Computed values

compound, space group, functional, formation energy [eV/atom]
calcium scandium niobium oxide (Ca₂ScNbO₆), I4/m, PBE, -3.12
Ge₂Sc₂Te₅, Cm, LDA, -0.70